First-principles data

As measured, SiO2 (amorphous) has an electron affinity of 0.9 eV (300 K, approximate). According to DFT (PBE), the rutile-type silica (001) surface (6.7 Å film) has an electron affinity of 4.44 eV. According to DFT (PBEsol), the ordered In0.5Ga0.5P (11-20) surface in P3m1 (4.0 Å film) has an electron affinity of 3.84 eV.